Within RPBE on r²SCAN geometries, a PKA on the O sublattice of HfO$_2$ (monoclinic baddeleyite structure with a < b < c and β = 99°, knocked-on atom with 4 bonded Hf neighbours, 192-atom cell, 0 K, initial velocity along [-0.2 -0.29 -1], 33° from aiming at a bonded neighbour, path missing the O atom 2.5 Å ahead by 0.9 Å, single trajectory after a 42.8 eV recoil) (remark: not checked against measurements) is found to have a stored energy E$_{stored}$ of the displacement damage after structural relaxation of 5.56 eV.
Within rev-vdW-DF2, the reaction AlH3(N(CH3)3)* → AlH3* + N(CH3)3* on Al/Ni-terminated NiAl(110) precovered with 2.4 dmap per nm² (1.64 nm² cell, dmap: 1-dimethylamino-2-propoxide) (remark: the layer has a lower arrangement that the search missed; the barrier may be far too high, as the path may not begin at the reactant's lowest pose) is found to have a stretched Al-N bond length in the TS geometry (bond breaking) of 2.90 Å, a ν‡ (magnitude of the imaginary frequency, fixed slab) of 13 1/cm, a transition-state net Bader charge of the adsorbate of 0.42 e and a ZPE correction to the forward barrier of -0.03 eV.
A Ga atom (bonded to 4 O; 3.95 Å from the defect) at an O vacancy holding one H (charge -1; as H on metal; the missing O was bonded to 1 In and 3 Zn; nearest metals Zn at 2.0 Å, Zn at 2.2 Å, In at 2.2 Å, Zn at 2.4 Å and Zn at 3.2 Å) in amorphous phase of In-Ga-Zn-O with 2:1:3 cation stoichiometry was studied in LAK on r²SCAN geometries (remark: such values missed their lab check; a learned potential made the glass; it may ionize in a larger cell; metals trap two of the electrons, and in HSE06 such forms are almost never as stable as charge +1), where its NQCC C_Q for Ga-71 equals 15.9 MHz.
Within harmonic transition-state theory on r²SCAN+rVV10//rev-vdW-DF2, RhCl(PF3)2* → Rh(PF3)2* + Cl* on Rh(100) (remark: the same calculation in rev-vdW-DF2 missed its lab check on barriers; a ligand is bound by another atom than usual; it probably has a faster way to split) is found to have a log10 of the reverse rate constant in s⁻¹ at 300 °C, per site at unit coverages of 5.6.
Within r²SCAN+rVV10, a surface Cu atom (bonded to 11 Cu, and to Mo of the adsorbate; 1.1 Å below the adsorbate-free surface's top heavy atom) beside the adsorbed product of the step MoO2Cl2 → MoO2Cl* + Cl* on bare Cu(110) (coverage 0.93 per nm²) (remark: not fully relaxed in its magnetic state; the product may have lower forms) is found to have a d$_{min}$(Cu–Cu) of 2.49 Å, a length of the longest copper–copper bond of 2.60 Å and a d(Cu–Mo_ads) of 2.64 Å.
$\mathrm{Y_{In}}$ in ordered In$_{0.25}$Al$_{0.75}$As in P$\bar{4}$3m (ordered alloy) was studied in DD-RSH-CAM, where its nearest-neighbour distance d$_{NN}$ of Y (neighbour: As), charge 0 equals 2.70 Å and its Y off-site displacement, q = 0 equals 0.02 Å.
An ordered monolayer of the silanetriol C10H7F17O3Si (O-H* + R-Si(OH)3 → O-Si(OH)2R* + H2O, R = 1H,1H,2H,2H-perfluorodecyl) on 4H-SiC(0001) with one OH on every top-layer Si atom (3.05 molecules/nm², 1 per cell) was studied in r²SCAN+rVV10 on rev-vdW-DF2 geometries (remark: this kind of calculation missed its lab check; on the hexagonally stacked one of this polytype's two terraces; such changes were mostly too negative; the silanes aren't cross-linked; the uncoated slab has two close forms, which differ in work function; the reference surface relaxed to a lower form), where its work function shift ΔΦ on coating (vacuum-level step, excluding band bending) equals 1.11 eV.
Within r2SCAN meta-GGA, polar orthorhombic (Pca21) HfO2 with Ba on 3.12% of the cation sites and W on 3.12% of the cation sites (stress-free, one quasi-random Hf30BaWO64 cell, single domain, axis 1 the long one and 3 along the polarization as counted from fluorite) (remark: not checked against measurements) is found to have an elastic stiffness C$_{44}$ of 90 GPa, an elastic stiffness C$_{55}$ of 78 GPa and an elastic stiffness C$_{66}$ of 120 GPa.